Computed values

N2 on the Ni/Si-terminated NiSi(010) surface (b < a < c setting)
functional: rev-vdW-DF2
adsorption-induced change in zero-point energy: 0.05 eV
net QTAIM charge on the adsorbate: -0.18 e
work function change upon adsorption at one adsorbate per 1.16 nm²: -0.01 eV
upper end of the adsorbate's harmonic vibrational spectrum: 2192 1/cm